DFT results

tetragonal lithium nickel oxide (space group #88) by HSE06 hybrid DFT -> volume per atom 8.3 Å³ per atom
hexagonal intermetallic ZrNbAl (space group #194) by r2SCAN meta-GGA -> volume per atom 18.8 Å³ per atom
YSn2TaN4 (space group P1) by r2SCAN+rVV10 -> volume per atom 17.4 Å³ per atom
rhombohedral Cu6F6O6W (space group #148) by r2SCAN meta-GGA -> volume per atom 11.1 Å³ per atom
tetragonal chromium manganese germanide Cr2MnGe (space group #111) by r2SCAN meta-GGA -> volume per atom 14.9 Å³ per atom
monoclinic nickel hafnium oxide Ni2HfO5 (space group #14) by r2SCAN+U -> volume per atom 10.6 Å³ per atom
SrCrTiO6 (space group P-1) by r2SCAN meta-GGA -> volume per atom 13.7 Å³ per atom
monoclinic beryllium manganese oxide Be4MnO5 (space group #4) by r2SCAN+U -> volume per atom 7.8 Å³ per atom